{"formula": "NaNb4O5F", "sg": "P4/mmm", "case": "(001) plane strained biaxially by -2%", "xc": "PBEsol", "density of states within about 0.4 eV of the Fermi level [states/eV per atom]": 0.242, "energy relative to the unstrained cell [meV/atom]": 18.32, "mean in-plane stress, positive in tension [GPa]": -11.59}
{"formula": "Ga4C", "sg": "R-3m", "case": "(0001) plane strained biaxially by -0.5%", "xc": "PBEsol", "density of states within about 0.4 eV of the Fermi level [states/eV per atom]": 0.245}
{"formula": "W2VN3", "sg": "C2/m", "xc": "PBEsol", "density of states within about 0.4 eV of the Fermi level [states/eV per atom]": 0.625}
{"formula": "ordered Hf0.5Ti0.5VSi4", "sg": "Cm", "case": "ε_biax = +1% in the (001) plane, all other strains zero", "xc": "LDA", "density of states within about 0.4 eV of the Fermi level [states/eV per atom]": 0.490}
{"formula": "CoNi4Si10", "sg": "I4/mmm", "case": "-2% biaxial strain in the (001) plane", "xc": "PBE", "density of states within about 0.4 eV of the Fermi level [states/eV per atom]": 0.245, "energy relative to the unstrained cell [meV/atom]": 4.181, "mean in-plane stress, positive in tension [GPa]": -2.761}
{"formula": "Hf3Nb3Al6C10", "sg": "P-3m1", "xc": "PBE", "density of states within about 0.4 eV of the Fermi level [states/eV per atom]": 0.196}
{"formula": "Ge2C", "sg": "P3m1", "case": "at 4 GPa", "xc": "WC", "density of states within about 0.4 eV of the Fermi level [states/eV per atom]": 0.146}
{"formula": "HfZrTiN3", "sg": "C2/m", "xc": "PBEsol", "density of states within about 0.4 eV of the Fermi level [states/eV per atom]": 0.370, "energy relative to the Imm2 order [meV/atom]": 0.087}
{"formula": "ordered Hf0.5Zr0.5TaO4", "sg": "Pm", "xc": "PBEsol", "density of states within about 0.4 eV of the Fermi level [states/eV per atom]": 0.395}
{"formula": "Hf2WSiO8", "sg": "I-4m2", "xc": "LAK", "remark": "doubtful", "density of states within about 0.4 eV of the Fermi level [states/eV per atom]": 0.422}
{"formula": "TiTaWCo9", "sg": "P4mm", "xc": "RPBE", "density of states within about 0.4 eV of the Fermi level [states/eV per atom]": 0.994}
{"formula": "VNbO4", "sg": "Cmmm", "case": "in the ferromagnetic phase", "xc": "r²SCAN", "density of states within about 0.4 eV of the Fermi level [states/eV per atom]": 0.420, "spin polarisation near the Fermi level [%]": 83.56, "largest spin moment on one atom [μB]": 1.326}
{"formula": "ordered WSe0.5Te1.5", "sg": "Pm", "case": "under uniaxial strain of -1.5% in the [010] direction", "xc": "LDA", "density of states within about 0.4 eV of the Fermi level [states/eV per atom]": 0.278}
{"formula": "CrNb3S6", "sg": "P6322", "case": "NSP calculation", "xc": "PBE", "density of states within about 0.4 eV of the Fermi level [states/eV per atom]": 0.496}
{"formula": "HfZrMo2Si2", "sg": "Pmc21", "case": "+0.8% biaxial strain in the (001) plane", "xc": "PBEsol", "density of states within about 0.4 eV of the Fermi level [states/eV per atom]": 0.470, "energy relative to the unstrained cell [meV/atom]": 2.053, "mean in-plane stress, positive in tension [GPa]": 2.619}
{"formula": "Ta2VC3", "sg": "C2/c", "case": "under +2.25% shear between [100] and [010]", "xc": "rSCAN", "density of states within about 0.4 eV of the Fermi level [states/eV per atom]": 0.423}
{"formula": "MnNiBr4", "sg": "P4/nbm", "xc": "vdW-DF2", "density of states within about 0.4 eV of the Fermi level [states/eV per atom]": 0.552, "spin polarisation near the Fermi level [%]": 96.03, "largest spin moment on one atom [μB]": 4.558}
{"formula": "AgSbOTe", "sg": "P3m1", "case": "6 GPa", "xc": "r2SCAN+rVV10", "remark": "doubtful", "density of states within about 0.4 eV of the Fermi level [states/eV per atom]": 0.377}
{"formula": "TaWMo2N2", "sg": "P21/m", "case": "under uniaxial strain of +1.5% in the [100] direction", "xc": "PBEsol", "density of states within about 0.4 eV of the Fermi level [states/eV per atom]": 0.329, "uniaxial stress, positive in tension [GPa]": 5.737}
{"formula": "MnFe2Ru2Ni7", "sg": "Pmmm", "xc": "PBE", "density of states within about 0.4 eV of the Fermi level [states/eV per atom]": 1.238, "spin polarisation near the Fermi level [%]": -0.99, "largest spin moment on one atom [μB]": 2.765}
{"formula": "ordered CuS0.5Se0.5", "sg": "P3m1", "xc": "PBE", "density of states within about 0.4 eV of the Fermi level [states/eV per atom]": 0.323}
{"formula": "CuZnO2", "sg": "P3m1", "case": "in the CdZnO2 lattice", "xc": "r²SCAN", "remark": "doubtful: a control may not isolate what it is meant to, or may not be quite as described", "density of states within about 0.4 eV of the Fermi level [states/eV per atom]": 0.303, "spin polarisation near the Fermi level [%]": -53.09, "largest spin moment on one atom [μB]": 0.745}
{"formula": "Pt3Bi2Se2", "sg": "I213", "case": "under uniaxial strain of +2% in the [110] direction", "xc": "PBE", "density of states within about 0.4 eV of the Fermi level [states/eV per atom]": 0.280, "energy relative to the unstrained cell [meV/atom]": 0.911, "uniaxial stress, positive in tension [GPa]": 0.609}
{"formula": "WMo2N3", "sg": "C2/m", "case": "(001) plane strained biaxially by +2%", "xc": "PBEsol", "density of states within about 0.4 eV of the Fermi level [states/eV per atom]": 0.461, "energy relative to the unstrained cell [meV/atom]": 16.55, "mean in-plane stress, positive in tension [GPa]": 13.19}
{"formula": "TiNiCu2Al8", "sg": "P422", "case": "(110) plane strained biaxially by -1.2%", "xc": "PBEsol", "density of states within about 0.4 eV of the Fermi level [states/eV per atom]": 0.448, "energy relative to the unstrained cell [meV/atom]": 1.787, "mean in-plane stress, positive in tension [GPa]": -1.733}
{"formula": "RuIrO4", "sg": "P-421m", "case": "+3% biaxial strain in the (110) plane", "xc": "BLYP", "density of states within about 0.4 eV of the Fermi level [states/eV per atom]": 0.512}
{"formula": "Y2CoIn8", "sg": "P4/mmm", "xc": "PBEsol", "density of states within about 0.4 eV of the Fermi level [states/eV per atom]": 0.424}
{"formula": "ferberite (iron tungstate)", "case": "(001)-layered antiferromagnetic order", "xc": "PBEsol", "remark": "doubtful", "density of states within about 0.4 eV of the Fermi level [states/eV per atom]": 0.605}
{"formula": "TiMo2WTe8", "sg": "Pmm2", "case": "(010) plane strained biaxially by -1.5%", "xc": "PBE", "density of states within about 0.4 eV of the Fermi level [states/eV per atom]": 0.425}
{"formula": "Ti6CN5", "sg": "P-3m1", "case": "in the Hf6CN5 lattice", "xc": "PBEsol", "density of states within about 0.4 eV of the Fermi level [states/eV per atom]": 0.521}
{"formula": "IrNi7Si8", "sg": "Cm", "case": "6 GPa", "xc": "PBEsol", "density of states within about 0.4 eV of the Fermi level [states/eV per atom]": 0.255}
{"formula": "palladium disulfide", "sg": "Pbca", "case": "ε_biax = -2.4% in the (001) plane, all other strains zero", "xc": "PBE+D3(BJ)", "remark": "doubtful", "density of states within about 0.4 eV of the Fermi level [states/eV per atom]": 0.168, "energy relative to the unstrained cell [meV/atom]": 17.32}